Computed values

Compound	Method	Change in zero-point vibrational energy (ZPVE) upon adsorption [eV]	q_Bader(ads) [e]	ΔWF on adsorption, 1.12 nm² per adsorbate [eV]	Highest harmonic vibrational frequency of the adsorbate [cm⁻¹]
CH3CN adsorbed on Mo(110)	rev-vdW-DF2	0.02	-1.26	-0.30	3005